barium europium titanium oxide BaEu3Ti4O10 (space group I4/mmm, tetragonal); HSEsol (remark: doubtful: it includes the strain energy of another functional's geometry); formation energy referenced to the P4/mmm phases of Ba2Ti2O5 and Eu2Ti2O5: 22.74 meV/atom